Crystal; Space group; System; observed; Functional; Remark; Result
NbMo3S6Se2; Pm; -; -; DFT-LDA; doubtful; mean density of states in a window of roughly ±0.4 eV centred on EF 0.262 states/eV per atom
SrHfRu2Ge2; Pmn2_1; ε = +2% along [010], all other strain components zero; -; DFT (PBE); -; "mean density of states in a window of roughly ±0.4 eV centred on EF 0.609 states/eV per atom; total energy per atom referenced to zero strain 1.396 meV per atom; uniaxial tensile stress (negative in compression) 1.403 GPa"
Pb2CGe; P3m1; -; -; DFT (PBE); -; mean density of states in a window of roughly ±0.4 eV centred on EF 0.371 states/eV per atom
TiCoNi3Si10; R3m; -; -; AM05; -; mean density of states in a window of roughly ±0.4 eV centred on EF 0.301 states/eV per atom
Pb3HfNb2O9; Cmmm; biaxially strained by +2% in the (100) plane, cell otherwise fixed; -; DFT (PBE); -; mean density of states in a window of roughly ±0.4 eV centred on EF 0.319 states/eV per atom
Zr3NbTi4Si8; Pmm2; +2.4% (010) biaxial strain; -; DFT (PBE); -; "mean density of states in a window of roughly ±0.4 eV centred on EF 0.590 states/eV per atom; total energy per atom referenced to zero strain 6.635 meV per atom; average in-plane normal stress (+ tensile, − compressive) 2.304 GPa"
cubic perovskite RbCoF3; -; -; -; RPBE; doubtful; mean density of states in a window of roughly ±0.4 eV centred on EF 0.770 states/eV per atom
TaV3O8; Amm2; -; -; DFT-LDA; -; "mean density of states in a window of roughly ±0.4 eV centred on EF 0.474 states/eV per atom; spin polarization near the Fermi level 56.35 %; largest on-site spin moment 1.085 Bohr magnetons"
ZrSiC2; Pm; -; -; RPBE; -; mean density of states in a window of roughly ±0.4 eV centred on EF 0.233 states/eV per atom
Nb2SSe3; P-3m1; lattice parameters set to Mo2SSe3 values; -; DFT-LDA; doubtful; mean density of states in a window of roughly ±0.4 eV centred on EF 0.746 states/eV per atom
NbMn2; P63/mmc; no spin; -; r2SCAN meta-GGA; -; mean density of states in a window of roughly ±0.4 eV centred on EF 1.416 states/eV per atom
Zr3Ta3Mo2Si4; Amm2; shear strain of +2.4% between the [100] and [001] directions; -; DFT (PBEsol); -; "mean density of states in a window of roughly ±0.4 eV centred on EF 0.643 states/eV per atom; total energy per atom referenced to zero strain 4.100 meV per atom; shear component of the stress tensor 3.352 GPa"
GaAl2As3; Cmcm; at 8 GPa; -; DFT-LDA; -; mean density of states in a window of roughly ±0.4 eV centred on EF 0.399 states/eV per atom
Nb2ZrMoO8; Pmm2; -; -; r2SCAN+rVV10; -; mean density of states in a window of roughly ±0.4 eV centred on EF 0.814 states/eV per atom
HfWTi2O8; Cmmm; uniaxially strained by -2% along [100]; -; r2SCAN meta-GGA; -; "mean density of states in a window of roughly ±0.4 eV centred on EF 0.310 states/eV per atom; spin polarization near the Fermi level 71.92 %; largest on-site spin moment 0.570 Bohr magnetons; total energy per atom referenced to zero strain 6.828 meV per atom; uniaxial tensile stress (negative in compression) -9.970 GPa"
MnFe2O4; Fd-3m; -; ordered moment = 4.6 μB (spinel, powder, for Mn, 4.2 K, mean over tetrahedral A site, about 81% Mn, rest Fe, neutron diffraction); DFT (PBE); -; "mean density of states in a window of roughly ±0.4 eV centred on EF 0.677 states/eV per atom; spin polarization near the Fermi level -79.90 %; largest on-site spin moment 4.105 Bohr magnetons"
Sr2Cu5Cd5; P-6m2; -; -; DFT (PBE); doubtful; mean density of states in a window of roughly ±0.4 eV centred on EF 0.459 states/eV per atom
PtSi; Pnma; lattice parameters set to NiSi values; -; WC; -; mean density of states in a window of roughly ±0.4 eV centred on EF 0.201 states/eV per atom
HfSi5C4Ge2; Pmm2; +1.6% biaxial strain in the (100) plane; -; GFN1-xTB (tight binding); -; mean density of states in a window of roughly ±0.4 eV centred on EF 0.144 states/eV per atom
Co5Pd; P-3m1; -; -; r2SCAN meta-GGA; -; "mean density of states in a window of roughly ±0.4 eV centred on EF 0.804 states/eV per atom; spin polarization near the Fermi level -65.42 %; largest on-site spin moment 2.015 Bohr magnetons"
La7Ni3; P6_3mc; shear strain of +1.5% between the [11-20] and [0001] directions; -; optB88-vdW; -; mean density of states in a window of roughly ±0.4 eV centred on EF 1.086 states/eV per atom
Pd4Au3Ag2Cd3; P-3m1; -; -; MS2; -; mean density of states in a window of roughly ±0.4 eV centred on EF 0.335 states/eV per atom
InBP2; P3m1; -; -; PBE+D3(BJ); -; mean density of states in a window of roughly ±0.4 eV centred on EF 0.381 states/eV per atom
VRuS4; P21/c; at 5 GPa; -; DFT (PBE); -; "mean density of states in a window of roughly ±0.4 eV centred on EF 0.266 states/eV per atom; spin polarization near the Fermi level 8.55 %; largest on-site spin moment 2.256 Bohr magnetons"
Ru4RhCoAl6; P4mm; biaxially strained by +2.25% in the (001) plane, cell otherwise fixed; -; WC; doubtful; mean density of states in a window of roughly ±0.4 eV centred on EF 0.579 states/eV per atom
Fe2Ga; Cmmm; on the lattice of Fe2Sn; -; DFT (PBE); -; "mean density of states in a window of roughly ±0.4 eV centred on EF 0.841 states/eV per atom; largest on-site spin moment 2.416 Bohr magnetons"
ZnNi2O4; Fd-3m; ferromagnetic; -; TPSS; -; "mean density of states in a window of roughly ±0.4 eV centred on EF 0.473 states/eV per atom; spin polarization near the Fermi level 97.54 %; largest on-site spin moment 0.826 Bohr magnetons"
In3GaN2As2; P-4m2; +2% biaxial strain in the (100) plane; -; DFT (PBEsol); -; "mean density of states in a window of roughly ±0.4 eV centred on EF 0.190 states/eV per atom; total energy per atom referenced to zero strain 3.629 meV per atom; average in-plane normal stress (+ tensile, − compressive) 1.872 GPa"
VTa2NbS8; Pmmm; biaxially strained by -3% in the (001) plane, cell otherwise fixed; -; RPBE; -; "mean density of states in a window of roughly ±0.4 eV centred on EF 0.524 states/eV per atom; spin polarization near the Fermi level 13.06 %; largest on-site spin moment 0.816 Bohr magnetons"
WNiSi; Amm2; -; -; revPBE; -; mean density of states in a window of roughly ±0.4 eV centred on EF 0.611 states/eV per atom
HfCd2; P6_3/mmc; +1% (0001) biaxial strain; -; DFT (PBE); -; "mean density of states in a window of roughly ±0.4 eV centred on EF 0.964 states/eV per atom; total energy per atom referenced to zero strain 2.518 meV per atom; average in-plane normal stress (+ tensile, − compressive) 1.559 GPa"
Au4Co5Sn3; P3m1; -; -; DFT (PBEsol); -; "mean density of states in a window of roughly ±0.4 eV centred on EF 1.068 states/eV per atom; spin polarization near the Fermi level -59.69 %; largest on-site spin moment 1.658 Bohr magnetons"